Calculated properties

## Ge$_3$Sc$_6$Sb$_6$As$_2$Te$_{19}$ [Cm, No. 8], two dopants in close proximity
rVV10 results
energy of the pair relative to the two isolated defects: -0.982 eV

## Ag4AlIn3 [P-6m2]
DFT-PBE results
ρ: 8.171 g cm⁻³
average nearest-neighbor distance: 2.892 Å
lattice parameter a: 6.444 Å
cell length c: 4.538 Å
mean interatomic distance between aluminum and its 12 nearest neighbouring atoms: 3.030 Å
mean interatomic distance between indium and its 12 nearest neighbouring atoms: 3.096 Å

## Ta$_4$RuNi intermetallic [I422, No. 97]
MACE-MPA-0 (machine-learned potential) results
stiffness matrix element C44: 67.23 GPa

## indium aluminum arsenide (InAl$_2$As$_3$) [P3m1, No. 156], v$_\text{In}^{×}$, 24-atom cell, chemical potentials of the pure elements
MACE-MPA-0+D3(BJ) (machine-learned potential) results
E$_f$: 2.29 eV

## manganese zinc selenide (MnZnSe$_2$) [P3m1, No. 156], (11-20) facet, thickness t = 8.1 Å
DFT (LDA) results
remark: doubtful: it includes the strain energy of another functional's geometry
specific surface energy: 0.50 J/m^2

## hafnium titanium nitride (Hf$_3$Ti$_2$N$_5$) [C2/m, No. 12], (100) facet, thickness t = 13.6 Å
DFT-PBE results
calculated E$_{gap}$: 0.00 eV

## CuPt-type InAlP$_2$, Zn$_\text{Al}$, substitution level 1/7
DFT-PBEsol results
lattice parameter a: 3.990 Å
cell length c: 19.75 Å
⟨d$_{NN}$⟩ (dopant site, 4-fold coordination): 2.387 Å
ΔV$_{atom}$/V$_{atom}$: -0.488 %

## RuPt$_4$ intermetallic, (001) slab, slab thickness ca. 14 Å, Miller indices {110} in the underlying cubic lattice, Au substitution at the outermost Pt positions
PBEsol+SOC results
electron work function: 4.79 eV